{"compound": "GaN", "system": "Sc_Ga–Mn_Ga complex, charge +2, spin 1, about Cs symmetry, nucleus: Mn with 4 N at 1.78 to 1.81 Å, part of the defect and with the most spin", "method": "DD-PBE0 on HSE06 geometries", "remark": "transition-metal guests' couplings missed their lab check; the orbital term is left out, and may be large", "⁵⁵Mn isotropic hyperfine coupling constant [MHz]": -78.6, "A_aniso(⁵⁵Mn) (A∥ = A_iso + 2A_aniso) [MHz]": -6.33}